First-principles data

| Compound | Symmetry | System | Method | Remark | Result |
|---|---|---|---|---|---|
| Ta2N | P-31m | Cl hopping between interstitial positions, in its stable configuration Cl displaces N and occupies its site, in the direction of fastest diffusion, which lies in the (001) plane | r2SCAN + harmonic transition-state theory | not checked against measurements; the lowest interstitial has a host atom off its site, which may take a high barrier to reach; the small cell strains the saddle, raising its energy; most of the impurity would be trapped at vacancies, so a measured diffusivity would be lower; reaching this path from the most stable site may cost more | log10 of the diffusivity in m²/s (100 °C) -14.4; log10 of the diffusivity in m²/s (400 °C) -11.1; log10 of the diffusivity in m²/s (800 °C) -9.5; activation energy of diffusion (Arrhenius slope at 400 °C) 0.55 eV; log10 of the diffusion prefactor D0 in m²/s (400 °C) -7.0 |
| aqueous equilibrium [WO3(OH)]⁻ + C3H4O4 ⇌ [WO2(C3H2O4)(OH)(H2O)]⁻ | - | ligand, in any protonation state: malonate | PBE0-D3(BJ)/SMD//B3LYP-D4 with 12 explicit outer waters | not checked against measurements, and ωB97M-V/SMD's mean absolute error on binding constants is 1.8 log units | log10 of the equilibrium constant at 25 °C 3.3 |